DFT results

compound; space group; case; theory; remark; result; expt.
hexagonal NiMnSi; -; at 6 GPa; hybrid DFT (HSE06); -; calculated band gap 0.0 eV; -
AgNbO3; R-3; -; DFT (PBEsol); -; calculated band gap 2.2 eV; AgNbO3 (phase not stated): band gap = 2.7 eV
SrPdAgAsSb; P4/nmm; -; MACE-MPA-0 (machine-learned potential); without LO-TO splitting; top optical phonon 155 cm⁻¹; -
NiPtW6; P4/mmm; -; MACE-MPA-0 (machine-learned potential); -; bulk modulus 292 GPa; -
Ga4CdP4S; R3m; +0.75% biaxial strain in the (10-10) plane; DFT (PBEsol); -; "energy relative to the unstrained cell 1.044 meV/atom; mean in-plane stress, positive in tension 1.213 GPa"; -
ScHf2N; P63/mmc; +1.5% biaxial strain in the (10-10) plane; DFT (r2SCAN); -; "density of states within about 0.2 eV of the Fermi level 0.872 states/eV per atom; energy relative to the unstrained cell 6.341 meV/atom; mean in-plane stress, positive in tension 3.870 GPa"; -
BaMgNH; P63mc; -; DFT (r2SCAN); -; median energy of the optical transitions 5.227 eV; -
Mg2GeSiP4; I-4; -; SCAN; -; calculated smallest direct gap 1.732 eV; -